{"compound": "Cr3Si-type AlNb3", "measured": "density = 7.2 g/cm³", "method": "r2SCAN meta-GGA", "theoretical density [g/cm³]": 7.29, "energy relative to competing phases [meV per atom]": 37, "atomization energy per atom [eV/atom]": 5.95, "electronic DOS g(EF) [per eV per atom]": 1.65}